First-principles data

Q: What does r2SCAN + T-matrix and Boltzmann transport give for Ga on C's site in 4H-SiC (P63mc) (4H polytype, hexagonal (h) C site, charge +2, 3 unpaired electrons, no free-carrier scattering, 1e20 defects/cm³, averaged over directions) (remark: this method missed its lab check on dopants that give free carriers; the defect's scattering is probably a little low; leaves out scattering by the defect's spin or reorientation)?
A: The reduction of the lattice thermal conductivity at 300 K is 61 % and the added thermal resistivity at 300 K is 3.7 m K/kW.